Crystal	Symmetry	Case	Functional	Remark	Result
a-InGaZnO₄ (cooling rate 270 K/ps)	-	In atom (bonded to 4 O; 3.07 Å from the defect) at interstitial H (charge -1; as H on metal; nearest metals Zn at 1.7 Å, In at 1.9 Å, Ga at 2.9 Å, In at 3.1 Å and Ga at 3.5 Å)	LAK on r2SCAN geometries	such values missed their lab check, which had only other elements; a learned potential made the glass; usually not the lowest form at this charge; includes a lasting rearrangement of the glass; the sign means little, as η is near 1	C_Q(¹¹⁵In) -224 MHz
one Mo atom on free-standing pristine monolayer h-BN, at 2% biaxial tension	-	at the transition state for passing through	r2SCAN+rVV10	-	deformation energy, E_def, of the 2D sheet 11.80 eV
amorphous HfO₂ sandwiched between two Pt(111) electrodes	-	model's 25 Hf atoms bonded to seven O in the amorphous HfO2 in a stack	PBEsol on r2SCAN geometries	atoms' shifts narrowly missed their lab check; one small model of the interface; the stack has a lower, rebuilt form; the shift's zero is unsure by a few tenths of an eV; the frozen core made Hf's shifts 21% too large in test molecules	mean initial-state ΔE_B(Hf 4f) relative to the mean E_B at 3–5.5 Å from the metal in amorphous HfO₂ -0.06 eV; minimum initial-state contribution to the Hf 4f binding-energy shift, measured from the mean line 3 to 5.5 Å into the amorphous HfO₂ from the metal -0.74 eV; maximum Hf 4f initial-state CLS with respect to the average line position 3–5.5 Å from the metal in a-HfO₂ 0.63 eV
breaking of the In-O bond in a cluster model of In₂O₃, InF₂(H₂O)-OIn(OH)₂(H₂O), on reaction with HF in the aqueous phase	-	3 added explicit waters, c(etchant) = 1 mol/L, via initial addition of the new group to the metal	PBE0-D3(BJ)/SMD//B3LYP-D4	this method missed its lab check; includes the metal's uptake of water; the metal may hold too few waters; forms with a further bridge, which can be much lower, were left out	ΔG of the reactant complex vs. separated reactants (25 °C) -55.8 kJ/mol; first transition-state free energy referenced to the reactants at infinite separation (indium–fluorine bond formation, 25 °C) -35.9 kJ/mol; Gibbs free energy of the intermediate (bond intact, new non-water ligand on the metal) relative to the separated reactants at 25 °C -83.7 kJ/mol; Gibbs free energy of TS2 (In–O bond cleavage with H transfer) relative to the separated reactants at 25 °C -40.9 kJ/mol; G_rel of the product complex (25 °C, reference: infinitely separated reactants) -51.1 kJ/mol
wurtzite GaN containing 33.3 at.% antimony relative to total cations	-	0 GPa, Ga₃₂Sb₁₆N₄₈ quasirandom supercell, single configuration	DFT-HSE06	not checked against measurements	cell parameter a 3.294 Å; c-axis lattice parameter 5.634 Å
hydroxylated monoclinic HfO₂(-111) surface (2.3 terminal OH/nm², 2.3 bridging OH/nm²)	-	C atom (in CO2; bonded to 2 O, and to O of the surface) of reacted CO2 (turned into CHO3 (with OH from the slab, on Hf)), coverage 0.76 × 10¹⁴ cm⁻²	r2SCAN+rVV10	other products may be lower	minimum bond distance r_min(C–O) 1.25 Å; C-O bond length (max) 1.27 Å; adsorbate–surface C–O bond length 1.34 Å; height above the topmost non-hydrogen atom of the adsorbate-free surface 0.7 Å
adsorbed SiF₄ on TMS-capped α-cristobalite SiO₂(101), 2.4 O-TMS/nm² and 2.4 OH/nm²	-	0.61 intact molecules per nm²	r2SCAN+rVV10	one of several forms of this termination; at best metastable, as a reacted form is lower in r2SCAN+rVV10	deformation energy of the substrate 0.06 eV; adsorbate strain energy (distortion/interaction analysis) 0.02 eV; interaction term of the adsorption energy, with adsorbate and surface in their deformed geometries -0.52 eV; E_ads,nl (nonlocal dispersion part of the adsorption energy) -0.30 eV; ΔZPE_ads 0.02 eV; highest harmonic wavenumber of the adsorbate 1029 cm^-1
N₂H₄ on the bare (010) surface of orthorhombic NiSi (Pnma, b the shortest lattice parameter)	-	coverage 0.89 per nm², reacted: split into 2 × NH2 (on Si), 1 N-N bond opened	r2SCAN+rVV10	not checked against measurements; the thin slab distorts; the surface is metastable, as it has a lower form; other products may be lower	adsorption energy with surface reaction, referenced to the gas-phase molecule (exothermic negative) -4.29 eV
amorphous In-Ga-Zn oxide (In:Ga:Zn = 1:3:6)	-	O atom (neighbours Ga at 1.93 Å (which has 4 O), Zn at 2.00 Å (4 O), Zn at 2.00 Å (4 O), In at 2.51 Å (5 O); 2.87 Å from the defect) at an O vacancy (charge +2; the missing O was bonded to 1 In and 2 Zn; nearest metals In at 2.3 Å, Zn at 2.6 Å, Zn at 2.9 Å, Zn at 2.9 Å and Zn at 3.1 Å)	r2SCAN with a full core hole	such values missed their lab check; a learned potential made the glass	O K-edge XAS onset shift vs. the same atom in the defect-free structure -0.59 eV; O K-edge XAS centroid shift vs. the same atom in the defect-free structure -0.12 eV
Al₀.₇₅Sc₀.₂₅N with 33.3% cation-site Ga doping in the layered-hexagonal (h-BN-type) phase, layers held planar	-	0 GPa, Al₂₀Ga₁₆Sc₁₂N₄₈ quasirandom supercell, single configuration	DFT-r2SCAN	not checked against measurements	ΔE relative to wurtzite 214.0 meV per formula unit
(C_O + F) near the a-SiO₂/a-InGaZnO₄ interface (model 2)	-	6.6 Å into the a-InGaZnO₄ from interface 1	DFT-r2SCAN	one site in one model; includes a wider rearrangement of the stack; an unsure charge correction; not checked against measurements	passivation energy with respect to molecular F₂ for E_F at midgap of amorphous InGaZnO₄ (exothermic < 0) -2.45 eV; passivation energy relative to HF less 1/2 H₂, E_F at midgap of amorphous InGaZnO₄ (negative if exothermic) 0.37 eV
alpha-Al₂O₃	-	Cr substituting for Al, spin state with total moment 1 μB for defect charge +2 and 2 μB for defect charge +1	DFT-HSE06	such energies were too low in their lab check	vertical luminescence energy for conduction-band electron capture, initial defect charge +2 6.66 eV; vertical optical ionization energy, hole to the valence band, initial charge state +2 1.45 eV
adsorbate-free Cu(111) surface	-	ordered monolayer of the phosphonic acid C8H19O3P (R-PO(OH)2 → RPO3* + H2, R = octyl)	r2SCAN+rVV10 on rev-vdW-DF2 geometries	this kind of calculation missed its lab check; at one density or more, includes a rearrangement of the surface	molecular areal density of lowest energy per molecule (candidates 3.64, 4.55 and 5.21) 4.55 molecules/nm²
cubic RhAl	Pm-3m, cubic	freestanding [110]-oriented nanowire, 1.52 nm in diameter,, wire stoichiometry Al₂₉Rh₂₉, 58-atom 1D unit cell, axial current, 300 K, resolved by projection on spheres around the atoms	DFT-r2SCAN	magnetic here, unlike the bulk, perhaps spuriously; its moments gain little, and may vanish with more k-points; the k-mesh may miscount a channel	G_undercoordinated/G_total (ballistic) 73.0 %
gas-phase reaction SiCl(CH3)3 + Si(OH)(OSiH3)3 → Si(OH)(CH3)3 + SiCl(OSiH3)3	-	second reactant: a molecular model of a lone silanol; surface modeled: silica	r2SCAN-D4//ωB97X-D3(BJ)	not checked against measurements	enthalpy change from reactants to products at 298 K 23.4 kJ/mol
gas-phase reaction AlMe2(NHiPr) → AlMe2(NH2) + propene	-	-	CCSD(T)//PBE0-D3(BJ)	not checked against measurements	enthalpy of activation at 298 K (one step) 306.0 kJ/mol